Simulation summary

At the HSE06 level, a F dopant on an O site paired with a missing O atom in monoclinic hafnium oxide (space group P21/c) (on the O site with 4 Hf neighbours at a mean 2.20 Å and the O site with 3 Hf neighbours at a mean 2.08 Å, net spin 0 μB at charge +1 and 1 μB at charge 0) (remark: such energies were too low in their lab check) shows a vertical photoionization energy (electron release from charge 0) of 1.56 eV.